First-principles data

alpha-quartz GeO2 (0001) surface in No. 154, 5.6 Å film; DFT-PBEsol; electron affinity (EA): 5.55 eV
HfO2, (001) thin film, about 10 Å thick; DFT-r2SCAN; electron affinity (EA): 3.40 eV
vacancy-ordered double perovskite Cs2TeI6 (1 1 1) surface, 6.7 Å film; DFT-PBE; electron affinity (EA): 4.09 eV
ordered MoS1.5Se0.5 in No. 11, 2D sheet, 2 layers; optB88-vdW; electron affinity (EA): 4.22 eV
CsI, (001) thin film, about 12 Å thick, with Rb for the outermost Cs; PBE+D3; electron affinity (EA): 1.89 eV
SnHfO3 in No. 148, 2D sheet, 2 layers; DFT (LDA); electron affinity (EA): 2.71 eV
4H-CdI2 in P63mc, sheet, 2 layers; DFT (LDA); electron affinity (EA): 4.15 eV
In5P3Sb2 in Imm2, (100) surface, 6.5 Å film; r2SCAN+D3(BJ); electron affinity (EA): 4.41 eV
CdPb3O4 in P4mm, sheet, 2 layers; PBE+D3(BJ) (remark: doubtful); electron affinity (EA): 2.65 eV
KO3Cl (1 0 0) surface in No. 62, 20.7 Å film; HSE06@PBE; electron affinity (EA): 0.73 eV
wurtzite GaP (10-10) surface in No. 186, 13.4 Å film; DFT-PBE; electron affinity (EA): 3.85 eV [measured: GaP (F-43m): electron affinity 4 eV (300 K)]
In2Te5 in No. 36, 2D sheet, 2 layers; PBE+D3; electron affinity (EA): 4.06 eV